Simulation summary

Crystal	Case	Theory	Smallest bond length d(Hf–O) [Å]	Hf-O bond length (max) [Å]
hydroxylated (001) surface of monoclinic HfO2 with 7.6 bridging OH groups per nm²	surface Hf atom (bonded to 6 O; 1.2 Å below the surface's top heavy atom; one of 4 alike)	r²SCAN+rVV10	1.96	2.20